Calculated properties

amorphous SiO2 with 4.1 OH per nm², diethyl sulfide adsorbed, 1.45 nm² cell, gas at 10 Pa by transition-state theory on r2SCAN+rVV10 (remark: not checked against measurements; one patch of a glass that a learned potential made; the slab has a lower form) → log10(equilibrium coverage) of the molecularly adsorbed species at 250 °C, as a fraction of sites and with reactions neglected -3.4
amorphous InGaZnO₄ with a low mass density of 4.75 g cm⁻³, Ga atom (bonded to 4 O; 3.24 Å from the defect) at an O vacancy (charge 0; the missing O was bonded to 3 In; nearest metals In at 1.8 Å, In at 1.9 Å, In at 2.3 Å, Ga at 3.2 Å and Zn at 3.6 Å) by HSE06 on r2SCAN geometries (remark: such values missed their lab check; a learned potential made the glass) → ⁷¹Ga quadrupole coupling constant (C_Q) 19.3 MHz
fluorinated anatase TiO₂(101) at 10.3 F/nm², reaction TiCl4* → Ti vacancy + TiCl4(g) at a top Ti atom (originally bonded to 4 O and 2 F), surface area of 1.16 nm² per cell by HSE06-D3(BJ)//r2SCAN+rVV10 (remark: not checked against measurements; a state may be metastable) → E_des(etch product) 2.30 eV
Si(111) whose top-layer Si atoms each carry one H, etch step (*Si)GeH3 + HCl(g) → *SiH + GeH3Cl(g) (HCl breaking the last Ge-Si back bond), surface area of 1.15 nm² per cell by transition-state theory on HSE06-D3(BJ)//r2SCAN+rVV10 (remark: r2SCAN+rVV10 missed its lab check on barriers) → log10 of the gas-surface reaction rate per open site in s⁻¹ at 1 Torr and 25 °C, gas phase as the initial state -22.7, log10 of the gas-surface reaction rate per open site in s⁻¹ at 1 Torr and 250 °C, gas phase as the initial state -11.9, log10 of the gas-surface reaction rate per open site in s⁻¹ at 1 Torr and 600 °C, gas phase as the initial state -6.1, log10 of the rate constant (s⁻¹) from the adsorbed state at 25 °C -16.4, log10 of the rate constant (s⁻¹) from the adsorbed state at 250 °C -4.6
boron impurity at the (101̄2)[12̄10] symmetric tilt boundary in hexagonal close-packed ruthenium, lowest-energy site, one solute atom per 0.69 nm² by r²SCAN → nearest Ru neighbour distance from the B solute 2.03 angstrom, Bader charge on the B solute atom -0.11 e, Voronoi polyhedral volume of the B solute atom 9.4 Å3